With MACE-MPA-0 (machine-learned potential), we obtain for a neutral yttrium monovacancy (13-fold site) in GaRu4Y5 in P4/mmm (40-atom simulation cell, with respect to the elemental phases) a formation energy E_f of 2.96 eV.
With PBEsol, we obtain for a neutral Ge vacancy in Hf3Co4Ge2Si2 in Immm (33-atom cell, from the pure elements) a formation energy E_f of 3.04 eV.
With r2SCAN+D3(BJ)-ATM, we obtain for a neutral rubidium monovacancy (next to 1 Au and 5 Br) in AuBr3Rb4 in Cmmm (32-atom simulation cell, with respect to the elemental phases) (remark: doubtful: it includes the strain energy of another functional's geometry) a formation energy E_f of 4.65 eV.
With HSE06, we obtain for a neutral cobalt monovacancy in CoHfInPt in R3m (32-atom simulation cell, with respect to the elemental phases) (remark: doubtful: it includes the strain energy of another functional's geometry) a formation energy E_f of 0.47 eV.
Calculations on a neutral nickel monovacancy in LaNi2Pt in C2/m (36-atom simulation cell, with respect to the elemental phases) with MACE-MPA-0 (machine-learned potential) yield a formation energy E_f of 1.17 eV.
With r2SCAN, we obtain for neutral platinum on the rhodium site in BPtRh2Sc in P4/mmm (30-atom simulation cell, with respect to the elemental phases) a formation energy E_f of 0.45 eV.
With HSE06, we obtain for neutral gold on the strontium site in Au6Ga2Sr in C2/m (36-atom simulation cell, with respect to the elemental phases) (remark: doubtful: it includes the strain energy of another functional's geometry) a formation energy E_f of 3.60 eV.
With PET-OMat-S (machine-learned potential), we obtain for a neutral Ti vacancy in Zr3Ti3Ge2Si in P31m (27-atom cell, from the pure elements) a formation energy E_f of 2.63 eV.
Calculations on a neutral oxygen monovacancy in a sheet of CaClO (24-atom simulation cell, with respect to the elemental phases) with PBEsol yield a formation energy E_f of 0.80 eV.
Calculations on a neutral O vacancy (4-fold site) in AgPd2AuO4 in P2/m (24-atom cell, from the pure elements) with MACE-MPA-0 (machine-learned potential) yield a formation energy E_f of 1.66 eV.
With LDA, we obtain for a neutral vacancy (12-fold site) in V (vanadium) in Pm-3n (32-atom simulation cell, with respect to the elemental phases) (remark: doubtful: it includes the strain energy of another functional's geometry) a formation energy E_f of 2.84 eV.
With r2SCAN, we obtain for a neutral native selenium interstitial in Ag3Se4V in P-43m (32-atom simulation cell, with respect to the elemental phases) a formation energy E_f of 1.24 eV.
With vdW-DF2, we obtain for a neutral O interstitial in Mo3VS6Se2 in P3m1 (36-atom cell, from the pure elements) (remark: doubtful: it includes the strain energy of another functional's geometry) a formation energy E_f of -1.08 eV.
Calculations on a neutral vanadium monovacancy (site 4 of 7) in Pd3V13 in Amm2 (32-atom supercell, V-rich conditions) with rev-vdW-DF2 (remark: doubtful: it includes the strain energy of another functional's geometry) yield a formation energy E_f of 2.75 eV.
With r2SCAN+D3(BJ)-ATM, we obtain for a neutral yttrium monovacancy in Ag6CaY2 in P6/mmm (27-atom simulation cell, with respect to the elemental phases) a formation energy E_f of 2.49 eV.
Calculations on a neutral S vacancy (site 1 of 2) in AgS2 in P2/c (24-atom cell, Ag-rich) with HSE06 (remark: doubtful: it includes the strain energy of another functional's geometry) yield a formation energy E_f of 1.18 eV.